{"formula": "PdZn₈(1 0 0) slab", "sg": "I4/mmm", "case": "8.1 Å film", "xc": "HSE06 hybrid DFT", "remark": "doubtful", "N(E) within ~0.2 eV of EF [states/eV per atom]": 0.308}